First-principles data

1. C4H2N3S2 [P-1, No. 2]: r²SCAN+rVV10 splitting of the top two valence bands 0.04 eV